Simulation summary

formula & method & maximum Gamma-point phonon wavenumber with the LO-TO correction [1/cm] & LO phonon frequency at Γ [1/cm] & lab value \\
\hline
cubic NiO & PBEsol+U, on the crystal relaxed again in that, with a U of 6.2 eV on Ni & 569 & 569 & zone-centre LO phonon = 580 cm⁻¹ \\